Computed values

Q: What does a learned potential, harmonic, on a structure that the potential relaxed and DFT didn't give for LiAlSi3O8 [Pc] (element: Li)?
A: The lowest zone-center optical phonon frequency (MLIP, imaginary shown as negative) is 58 cm^-1, the ML-potential frequency of the top Gamma-point phonon excluding the LO shift is 1194 cm^-1, the lowest vibrational wavenumber among modes that double the unit cell (machine-learned force field, negative when imaginary) is 46 cm^-1, the imaginary soft-mode frequency from an ML potential (most negative value, 0 if none) is 0 cm^-1, the MLIP maximum phonon frequency is 1242 cm^-1 and the average phonon frequency from a machine-learning interatomic potential is 533 cm^-1.